Calculated properties

MgCdGa4O8 (F-43m) / DFT-PBEsol / calculated E_g^dir 2.299 eV